* rhombohedral Sc2InGaO6 [R3], +2.4% axial strain in the [11-20] direction: MACE-MPA-0 (machine-learned potential) volume 11.9 Å³ per atom